Computed values

## GaN(0001), with three F for every four top Ga atoms, etch step *GaF + HF(g) → *GaF-F + H (on 1 N) (HF splitting its H-F bond), N site with initial N–Ga bond lengths of 1.95, 1.95, 1.95 and 1.97 Å, cell area 1.05 nm²
r2SCAN+rVV10 results
remark: the polar slab has an unscreened field; the saddle covers only a later part of the step
gallium-fluorine distance in the transition-state geometry, for the bond that forms: 1.91 angstrom
r(F-H) at the TS, bond broken: 1.14 angstrom
lower bound on the magnitude of the transition-state imaginary frequency: 805 cm^-1

## hydroxylated β-Ga2O3(010), with 5.8 terminal OH and 5.8 bridging OH per nm², etch step *Ga + *OH + HF(g) → *Ga-F + H2O(g) (HF turning OH into H2O), 1.37 nm² supercell
r2SCAN+rVV10 results
Ga-F distance at the transition state (a bond that the reaction forms): 2.40 Å
O-H distance at the transition state (a bond that the reaction forms): 1.32 Å
scissile F–H bond length in the transition structure: 1.08 angstrom
scissile O–Ga bond length in the transition structure: 1.91 angstrom